{"formula": "HfZr2Ni4Bi4", "sg": "Fmm2", "case": "neutral V_Bi (8-fold site), supercell size: 33 atoms", "xc": "HSE06", "remark": "doubtful", "theoretical largest spacing between adjacent energy levels near the Fermi level [eV]": 0.204}
{"formula": "Sr2SnP2", "sg": "Cmc2_1", "xc": "LDA", "hole effective mass (harmonic mean over directions) [m_e]": 0.292}
{"formula": "BaBOF3", "sg": "P2_1/c", "case": "Cl_F (site 1 of 3), substituted fraction x = 1/24", "xc": "HSE06", "unit cell dimension a [Å]": 4.702, "unit cell dimension b [Å]": 15.88, "c lattice constant [Å]": 4.424, "mean dopant–nearest-neighbour distance [Å]": 2.050, "atomic volume change ΔΩ/Ω_0 [%]": 2.736}
{"formula": "Mg3Y3IrPt2", "sg": "P-62m", "xc": "PBEsol", "remark": "without LO-TO splitting", "ω_max(Γ) [cm-1]": 308}
{"formula": "Ga3NP2", "sg": "Imm2", "case": "Se_P, substituted fraction x = 1/10", "xc": "HSE06", "theoretical largest spacing between adjacent energy levels near the Fermi level [eV]": 1.052, "theoretical ε(lowest unoccupied) − ε(highest occupied) [eV]": 0.000}
{"formula": "KMoPO5Cl(100) surface", "sg": "P4/nmm", "case": "slab thickness = 9.7 Å", "xc": "rMS-RPBEl", "remark": "doubtful: it includes the strain energy of another functional's geometry", "surface energy γ [J m⁻²]": 0.27}
{"formula": "WCrB2", "sg": "I41md", "xc": "HISS", "theoretical energy gap [eV]": 0.00}
{"formula": "CdInPSe", "sg": "R3m", "case": "(11-20) surface, 8.4 Å film", "xc": "r2SCAN", "E_vac − E_VBM [eV]": 5.74}
{"formula": "Rh3Pt5", "sg": "I4/mmm", "xc": "PBEsol", "formation energy [eV/atom]": -0.01}
{"formula": "V2P", "sg": "Pnma", "case": "Mo_V (13-fold site), substituted fraction x = 1/16", "xc": "HSE06", "DOS near E_F (about ±0.4 eV) [states/eV per atom]": 0.545}
{"formula": "Mg2Sn2GeO8", "sg": "C2/m", "case": "(100) surface, 15.0 Å film", "xc": "LDA", "remark": "doubtful: it includes the strain energy of another functional's geometry", "surface energy γ [J m⁻²]": 1.07}
{"formula": "GeS2", "sg": "P4_2/nmc", "case": "Cr_Ge, substituted fraction x = 1/8", "xc": "r2SCAN+D3(BJ)", "total spin moment m_s of the cell [μ_B]": 2, "largest single-site spin moment (m_max) [μ_B]": 1.926}
{"formula": "SnSiGe2", "sg": "C222", "xc": "DD-RSH-CAM", "theoretical largest spacing between adjacent energy levels near the Fermi level [eV]": 0.712, "theoretical ε(lowest unoccupied) − ε(highest occupied) [eV]": 0.712}
{"formula": "Ba2AuSe(100) surface", "sg": "Cmcm", "case": "slab thickness = 11.3 Å", "xc": "r2SCAN", "remark": "doubtful", "DOS near E_F (about ±0.2 eV) [states/eV per atom]": 0.558}
{"formula": "CsUAuSe3(110) surface", "sg": "Cmcm", "case": "slab thickness = 4.0 Å", "xc": "r2SCAN", "E_vac − E_VBM [eV]": 4.30}
{"formula": "Ti2NbAl3", "sg": "Cmmm", "case": "(010) surface, 11.9 Å film", "xc": "HSE06", "remark": "doubtful: it includes the strain energy of another functional's geometry", "surface energy γ [J m⁻²]": 1.79}